DFT results

When tricarbonyl(cycloheptatriene)molybdenum adsorbed on a full inhibitor layer of butanal (bound by butanal → C4H7O* + ½ H2; 5.9 per nm²) on bare Mo(110) (1.54 nm² cell, gas at 10 Pa) is calculated with transition-state theory on optB88-vdW//r2SCAN+rVV10 (remark: not checked against measurements; with estimated vibrations), the log10 of the equilibrium fractional coverage by the intact molecule at 250 °C, ignoring reactions is -8.0. When the Al_Sn defect in rutile tin dioxide (charge +1, spin 1, about C1 symmetry, nucleus: Sn with 6 O at 2.06 to 2.08 Å, 4.67 Å from the atom with the most spin) is calculated with DD-PBE0 on HSE06 geometries (remark: the isotropic part lacks core polarization), the a_iso(¹¹⁹Sn) is 11.3 MHz and the axial component b of the tin-119 hyperfine tensor (A∥ = A_iso + 2b) is -0.66 MHz. We ran transition-state theory on ωB97M-V//PBE0-D3(BJ) on the gas-phase reaction Rh(thd)3 + H2 → RhH(thd)2 + Hthd (thd: 2,2,6,6-tetramethyl-3,5-heptanedionato) (remark: not checked against measurements; oxidative addition wasn't searched) and found that its decadic logarithm of the rate per molecule (s⁻¹) at T = 200 °C with 100 Pa of the co-reactant is -12.3, its decadic logarithm of the rate per molecule (s⁻¹) at T = 300 °C with 100 Pa of the co-reactant is -9.3 and its decadic logarithm of the rate per molecule (s⁻¹) at T = 400 °C with 100 Pa of the co-reactant is -7.2. When Nb on Hf's site next to a vacancy of O in monoclinic HfO2 (P21/c) (on the O site with 4 Hf neighbours at a mean 2.20 Å, net spin 1 μB at charge 0 and 2 μB at charge -1) is calculated with HSE (remark: the host also self-traps holes; such values missed their lab check), the emission linewidth at 0 K for hole capture by the -1 charge state is 0.50 eV. When Al(NMe2)3 adsorbed on Ru(0001), with a full layer of H in fcc hollows (non-dissociative adsorption, θ = 0.99 nm⁻²) is calculated with r2SCAN+rVV10 (remark: a bond of the surface opens), the E_def,surf is 0.93 eV, the adsorbate contribution to the deformation energy is 2.04 eV, the interaction energy of the deformed adsorbate and surface is -4.13 eV and the nonlocal correlation contribution to the adsorption energy (dispersion) is -1.05 eV. We ran ωB97X-D3(BJ) on the reactant-complex minimum on the gas-phase potential energy surface for Al(CH3)3 + cyclo[OSiH2OSiH2OSiH2OSiH2] → Al(OSiH2OSiH2OSiH2OSiH2CH3)(CH3)2 (singlet; second reactant: a molecular model of a siloxane ring of four Si; surface modeled: silica) and found that its silicon–carbon distance for the bond that the reaction forms is 3.29 Å and its Mayer bond order of the Si–C bond formed in the reaction is 0.04. We ran rev-vdW-DF2 on the reaction Mo(C6H6)* → Mo(cyclo[CCHCHCHCHCH])* + H* on Si-terminated tetragonal MoSi2(112) (remark: this method missed its lab check) and found that its activation energy from the adsorbed reactant is 1.92 eV. When one Al atom on free-standing monolayer InSe with one Se vacancy in the upper face (where it lands from below) is calculated with r2SCAN+rVV10, the atoms-in-molecules (AIM) charge on Al is 0.88 e, the Hirshfeld-partitioned spin magnetization on Al is 0.01 μ_B, the total magnetization is 1 μ_B and the nearest-neighbour Al–Se distance is 2.70 Å. When the Ga_Si–Al_Si pair in c-silicon (charge -1, spin 1/2, about C3v symmetry, nucleus: Si with 4 Si at 2.35 to 2.36 Å, 6.09 Å from the atom with the most spin, mean of 3 alike) is calculated with DD-PBE0 on HSE06 geometries (remark: the isotropic part lacks core polarization), the ²⁹Si isotropic hyperfine coupling constant is -13.6 MHz and the axial spin-dipolar term b of the ²⁹Si A-tensor (A∥ = a_iso + 2b) is -3.48 MHz. When electron-impact dissociative attachment of TiOBr gas forming TiO and Br⁻ is calculated with CCSD(T)//ωB97X-D3(BJ) (remark: not checked against measurements; some of this molecule's thresholds have a large triples correction), the minimum energy thermochemically required for the reaction at 0 K is 0.75 eV. When an isolated H⁰–Nb⁰ atom pair (lowest electronic state found, relative to the separated-atom limit) is calculated with scalar-relativistic PBE0 (remark: not checked against measurements), the interaction energy at a separation of 0.6 Å is 63.76 eV, the interaction energy at a separation of 0.7 Å is 37.38 eV, the interaction energy at a separation of 0.8 Å is 22.24 eV, the interaction energy at a separation of 0.9 Å is 13.12 eV, the interaction energy at a separation of 1 Å is 7.382 eV and the interaction energy at a separation of 1.1 Å is 3.653 eV. When the reaction O-[C3H7Cl2Si]* + MoO2Cl2 → O-MoOCl2(O[C3H7Cl2Si])* at a full inhibitor layer of trichloro(propyl)silane (bound by Si(nPr)Cl3 + H* → SiC3H7Cl2* + HCl; 2.7 per nm²), less one molecule per cell, on amorphous Al2O3 with 7.2 OH per nm² (1.11 nm² cell, gas at 10 Pa) is calculated with transition-state theory on optB88-vdW//r2SCAN+rVV10 (remark: not checked against measurements; from a constrained structure, not a true saddle; one patch of a glass that a learned potential made; the slab has a lower form; with estimated vibrations), the log10 of the rate constant from the adsorbed state in s⁻¹ at 400 °C is 5.5.